Calculated properties

Calculations on TiPdAu [I4mm] (-1.5% biaxial strain in the (110) plane, other dimensions held) with DFT-HSE06 yield a density of electronic states g(E) within roughly 0.2 eV on either side of the Fermi level of 0.328 states/eV per atom, a mean Fermi speed of 5.342 10⁵ m/s, a strain energy per atom of 10.27 meV per atom and a mean in-plane stress σ∥ (positive = tensile) of -7.266 GPa.

Calculations on trigonal Sn1 Te6 Ti2 [P-31m] with r2SCAN+D3(BJ) (remark: without LO-TO splitting) yield a top zone-centre optical mode of 247 1/cm.